Computed values

r2SCAN meta-GGA gives the (110) surface of MgMoO4 (space group P-1) an ionization energy of 8.51 eV.

r2SCAN meta-GGA predicts that the orthorhombic LaSn2Se2I3(010) surface (space group Cmcm) has an ionization energy of 5.53 eV.